Calculated properties

Pb$_{2}$CaAsBr$_{2}$Cl in P4/mmm; PET-OMAD-S (machine-learned potential); arithmetic mean of the Voigt and Reuss shear moduli: 15.02 GPa; polycrystalline Young's modulus (Hill): 39.55 GPa; c$_{11}$: 78.27 GPa; c$_{12}$: 20.74 GPa; c$_{13}$: 10.30 GPa; c$_{33}$: 85.28 GPa
SrAl$_{2}$Te$_{4}$ in I422; PET-OMAD-S (machine-learned potential); arithmetic mean of the Voigt and Reuss shear moduli: 17.13 GPa; polycrystalline Young's modulus (Hill): 42.21 GPa; c$_{11}$: 38.27 GPa; c$_{12}$: 18.40 GPa; c$_{13}$: 14.66 GPa; c$_{33}$: 69.72 GPa
HgY in Pm$\bar{3}$m; PET-OMAD-S (machine-learned potential); arithmetic mean of the Voigt and Reuss shear moduli: 26.66 GPa; polycrystalline Young's modulus (Hill): 70.63 GPa; c$_{11}$: 90.44 GPa; c$_{12}$: 55.45 GPa; c$_{44}$: 35.36 GPa; Poisson's ratio (Hill): 0.325
CuIn$_{3}$Sb$_{2}$S$_{2}$ in P$\bar{4}$m2; HSE12s; arithmetic mean of the Voigt and Reuss shear moduli: 23.07 GPa; polycrystalline Young's modulus (Hill): 60.40 GPa; c$_{11}$: 96.00 GPa; c$_{12}$: 29.29 GPa; c$_{13}$: 42.10 GPa; c$_{33}$: 61.00 GPa
ordered MoS$_{0.75}$Se$_{0.75}$Te$_{0.5}$ in P3m1; rVV10; arithmetic mean of the Voigt and Reuss shear moduli: 29.99 GPa; polycrystalline Young's modulus (Hill): 73.91 GPa; c$_{11}$: 139.7 GPa; c$_{12}$: 8.52 GPa; c$_{13}$: 23.02 GPa; c$_{33}$: 54.96 GPa
Sr$_{2}$AgO$_{2}$Cl in R$\bar{3}$m; GGA-PBEsol; arithmetic mean of the Voigt and Reuss shear moduli: 18.46 GPa; polycrystalline Young's modulus (Hill): 49.81 GPa; c$_{11}$: 85.34 GPa; c$_{12}$: 45.30 GPa; c$_{13}$: 36.87 GPa
Rh$_{3}$Zn$_{2}$In in P4/mmm; PET-OMat-S (machine-learned potential); arithmetic mean of the Voigt and Reuss shear moduli: 69.82 GPa; polycrystalline Young's modulus (Hill): 182.6 GPa; c$_{11}$: 222.6 GPa; c$_{12}$: 123.9 GPa; c$_{13}$: 123.9 GPa; c$_{33}$: 237.0 GPa
SnInAgTeSe3 in P1; GGA-PBEsol; arithmetic mean of the Voigt and Reuss shear moduli: 14.61 GPa; polycrystalline Young's modulus (Hill): 37.54 GPa; highest phonon frequency at q = 0 for the cell used in the calculation: 221.5 1/cm; AgInSnTe$_{4}$–AgInSnSe$_{4}$ mixing energy (I$\bar{4}$ endmembers as reference): 3.799 meV per atom; Poisson's ratio (Hill): 0.284; longitudinal acoustic velocity (polycrystalline average): 2.888 km/s
ordered YAl$_{0.5}$Ga$_{0.5}$WO$_{6}$ in P$\bar{3}$; PET-OMAD-S (machine-learned potential); arithmetic mean of the Voigt and Reuss shear moduli: 68.33 GPa; polycrystalline Young's modulus (Hill): 166.9 GPa; c$_{11}$: 235.7 GPa; c$_{12}$: 78.00 GPa; c$_{13}$: 40.80 GPa; c$_{33}$: 144.9 GPa
ordered InP$_{0.875}$As$_{0.125}$ in R3m; PET-OMAD-S (machine-learned potential); arithmetic mean of the Voigt and Reuss shear moduli: 30.66 GPa; polycrystalline Young's modulus (Hill): 79.17 GPa; c$_{11}$: 111.1 GPa; c$_{12}$: 42.45 GPa; c$_{13}$: 35.68 GPa; c$_{33}$: 118.6 GPa
IrZnGa in P-62m; PET-OMat-S (machine-learned potential); arithmetic mean of the Voigt and Reuss shear moduli: 47.45 GPa; polycrystalline Young's modulus (Hill): 128.7 GPa; c$_{11}$: 228.4 GPa; c$_{12}$: 157.8 GPa; c$_{13}$: 91.95 GPa; c$_{33}$: 217.8 GPa
ordered Rb$_{0.75}$K$_{0.25}$H in Cmmm; HSE06; arithmetic mean of the Voigt and Reuss shear moduli: 9.32 GPa; polycrystalline Young's modulus (Hill): 22.39 GPa; Poisson's ratio (Hill): 0.202; longitudinal acoustic velocity (polycrystalline average): 3.239 km/s; transverse sound velocity v$_{t}$ of the polycrystalline aggregate: 1.980 km/s; elastic-constant Debye temperature T$_{D}$: 219.3 K
Ti$_{5}$Ta in P$\bar{6}$2m; EAM (force field) (remark: doubtful: the cell is unstable against strain in DFT); arithmetic mean of the Voigt and Reuss shear moduli: 31.75 GPa; polycrystalline Young's modulus (Hill): 86.86 GPa; c$_{11}$: 145.4 GPa; c$_{12}$: 103.9 GPa; c$_{13}$: 69.75 GPa; c$_{33}$: 211.1 GPa
CsMgInBr$_{2}$Cl$_{4}$ in C2; PET-OMat-S (machine-learned potential); arithmetic mean of the Voigt and Reuss shear moduli: 5.36 GPa; polycrystalline Young's modulus (Hill): 14.27 GPa; Poisson's ratio (Hill): 0.330; longitudinal acoustic velocity (polycrystalline average): 2.654 km/s; transverse sound velocity v$_{t}$ of the polycrystalline aggregate: 1.336 km/s; elastic-constant Debye temperature T$_{D}$: 136.1 K
YInSe$_{3}$ in R3m; MACE-MPA-0+D3(BJ) (machine-learned potential); arithmetic mean of the Voigt and Reuss shear moduli: 17.01 GPa; polycrystalline Young's modulus (Hill): 44.10 GPa; c$_{11}$: 64.87 GPa; c$_{12}$: 26.13 GPa; c$_{13}$: 17.77 GPa; c$_{33}$: 71.76 GPa
ordered Ga$_{0.5}$Al$_{1.5}$BAs$_{3}$ in P3m1; GGA-PBEsol; arithmetic mean of the Voigt and Reuss shear moduli: 48.25 GPa; polycrystalline Young's modulus (Hill): 121.3 GPa; c$_{11}$: 147.1 GPa; c$_{12}$: 46.87 GPa; c$_{13}$: 43.02 GPa
ScAl5N6 in P-4m2; GGA-PBEsol; arithmetic mean of the Voigt and Reuss shear moduli: 84.74 GPa; polycrystalline Young's modulus (Hill): 221.3 GPa; c$_{11}$: 365.1 GPa; c$_{12}$: 50.02 GPa; c$_{13}$: 153.3 GPa
Cs$_{2}$B$_{2}$ZrO$_{6}$ in R$\bar{3}$m; MACE-MPA-0 (machine-learned potential); arithmetic mean of the Voigt and Reuss shear moduli: 23.15 GPa; polycrystalline Young's modulus (Hill): 57.03 GPa; c$_{11}$: 155.3 GPa; c$_{12}$: 39.87 GPa; c$_{13}$: 13.95 GPa; c$_{33}$: 19.48 GPa
TaAuCu in P$\bar{6}$m2; MACE-MPA-0 (machine-learned potential); arithmetic mean of the Voigt and Reuss shear moduli: 65.28 GPa; polycrystalline Young's modulus (Hill): 178.9 GPa; c$_{11}$: 354.9 GPa; c$_{12}$: 192.9 GPa; c$_{13}$: 152.1 GPa; c$_{33}$: 361.7 GPa
In$_{2}$PbGeTe$_{2}$ in Cm; r2SCAN+rVV10; arithmetic mean of the Voigt and Reuss shear moduli: 15.37 GPa; polycrystalline Young's modulus (Hill): 38.90 GPa; Poisson's ratio (Hill): 0.265
MgGeN2 in P3m1; PET-MAD-S 1.6 (machine-learned potential); arithmetic mean of the Voigt and Reuss shear moduli: 83.37 GPa; polycrystalline Young's modulus (Hill): 207.8 GPa; c$_{11}$: 260.8 GPa; c$_{12}$: 89.37 GPa; c$_{13}$: 54.42 GPa; c$_{33}$: 311.4 GPa
Ca$_{4}$CdCuO$_{6}$ in C2/m; MACE-MPA-0 (machine-learned potential); arithmetic mean of the Voigt and Reuss shear moduli: 43.16 GPa; polycrystalline Young's modulus (Hill): 112.7 GPa; highest phonon frequency at q = 0 for the cell used in the calculation: 681.5 1/cm; Poisson's ratio (Hill): 0.306; longitudinal acoustic velocity (polycrystalline average): 5.967 km/s; transverse sound velocity v$_{t}$ of the polycrystalline aggregate: 3.157 km/s
EuMoCoP$_{2}$ in I$\bar{4}$m2; MACE-MPA-0 (machine-learned potential); arithmetic mean of the Voigt and Reuss shear moduli: 42.18 GPa; polycrystalline Young's modulus (Hill): 100.8 GPa; c$_{11}$: 148.3 GPa; c$_{12}$: 82.01 GPa; c$_{13}$: 31.64 GPa; c$_{33}$: 41.18 GPa
CuGaGe in P4/nmm; PET-MAD-S 1.6 (machine-learned potential); arithmetic mean of the Voigt and Reuss shear moduli: 31.07 GPa; polycrystalline Young's modulus (Hill): 83.39 GPa; c$_{11}$: 129.8 GPa; c$_{12}$: 67.58 GPa; c$_{13}$: 68.13 GPa; c$_{33}$: 125.5 GPa
Sr$_{2}$PtSe in R$\bar{3}$m; PET-MAD-S 1.6+D3(BJ) (machine-learned potential); arithmetic mean of the Voigt and Reuss shear moduli: 27.65 GPa; polycrystalline Young's modulus (Hill): 68.99 GPa; c$_{11}$: 79.18 GPa; c$_{12}$: 24.11 GPa; c$_{13}$: 32.15 GPa; c$_{33}$: 74.76 GPa
Al$_{2}$InB$_{2}$As$_{5}$ in Cm; PET-MAD-S 1.6 (machine-learned potential); arithmetic mean of the Voigt and Reuss shear moduli: 54.05 GPa; polycrystalline Young's modulus (Hill): 132.6 GPa; highest phonon frequency at q = 0 for the cell used in the calculation: 595.2 1/cm; Al$_{3}$B$_{2}$As$_{5}$–In$_{3}$B$_{2}$As$_{5}$ mixing energy (Imm2 endmembers as reference): 7.063 meV per atom; Poisson's ratio (Hill): 0.227; H$_{V}$ (empirical estimate): 8.162 GPa
Zr$_{2}$TiNb$_{6}$ in Fmmm; PET-OMat-S (machine-learned potential); arithmetic mean of the Voigt and Reuss shear moduli: 18.26 GPa; polycrystalline Young's modulus (Hill): 52.19 GPa; highest phonon frequency at q = 0 for the cell used in the calculation: 203.3 1/cm; TiNb$_{2}$–ZrNb$_{2}$ mixing energy (I4/mmm endmembers as reference): 9.513 meV per atom; Poisson's ratio (Hill): 0.429; longitudinal acoustic velocity (polycrystalline average): 4.404 km/s
Hf$_{5}$Au in P4/mmm; MACE-MPA-0 (machine-learned potential); arithmetic mean of the Voigt and Reuss shear moduli: 42.75 GPa; polycrystalline Young's modulus (Hill): 114.7 GPa; c$_{11}$: 185.4 GPa; c$_{12}$: 75.06 GPa; c$_{13}$: 107.0 GPa; c$_{33}$: 140.6 GPa
YAuOSe in Cmme; GGA-PBEsol; arithmetic mean of the Voigt and Reuss shear moduli: 39.49 GPa; polycrystalline Young's modulus (Hill): 103.7 GPa; Poisson's ratio (Hill): 0.312; longitudinal acoustic velocity (polycrystalline average): 4.085 km/s; transverse sound velocity v$_{t}$ of the polycrystalline aggregate: 2.133 km/s
ordered Ag$_{2}$Si$_{0.5}$Ge$_{0.5}$Te$_{3}$ in Cm; GGA-PBEsol; arithmetic mean of the Voigt and Reuss shear moduli: 13.97 GPa; polycrystalline Young's modulus (Hill): 38.27 GPa; highest phonon frequency at q = 0 for the cell used in the calculation: 345.8 1/cm; Ag$_{2}$GeTe$_{3}$–Ag$_{2}$SiTe$_{3}$ mixing energy (Imm2 endmembers as reference): -1.345 meV per atom; Poisson's ratio (Hill): 0.370; longitudinal acoustic velocity (polycrystalline average): 3.358 km/s
Zr$_{2}$WC$_{2}$ in R3m; PET-OMat-S (machine-learned potential); arithmetic mean of the Voigt and Reuss shear moduli: 114.7 GPa; polycrystalline Young's modulus (Hill): 290.6 GPa; c$_{11}$: 384.9 GPa; c$_{12}$: 106.1 GPa; c$_{13}$: 130.5 GPa; c$_{33}$: 364.5 GPa
MgOsO4 in P2/c; MACE-MPA-0 (machine-learned potential); arithmetic mean of the Voigt and Reuss shear moduli: 53.24 GPa; polycrystalline Young's modulus (Hill): 138.2 GPa; highest phonon frequency at q = 0 for the cell used in the calculation: 753.1 1/cm; Poisson's ratio (Hill): 0.298; longitudinal acoustic velocity (polycrystalline average): 5.172 km/s; transverse sound velocity v$_{t}$ of the polycrystalline aggregate: 2.775 km/s